Computed values

DFT-r2SCAN run on Na15CuMo8O32 [R-3m], (01-12) facet finished: surface energy = 0.6 J/m^2
a learned potential, on a structure that the potential relaxed and DFT didn't run on CsSc19C14 [I4/m] finished: volume of the MLFF-optimized structure without DFT optimization = 15.74 Å³/atom, E_f (MLIP energy and geometry, not DFT-relaxed) = -0.505 eV per atom, MLIP energy above competing phases (MLIP-relaxed structure, no DFT relaxation) = 118 meV atom⁻¹
DFT-r2SCAN run on CsLaTh2O6 [P2_1/m], (010) facet finished: ionization energy (IE) calculated with a semilocal XC functional = 3.46 eV, χ (semilocal DFT) = -0.05 eV
DFT-HSE06 run on Cd4BeS5 [I-4] finished: calculated bandgap energy = 2.6 eV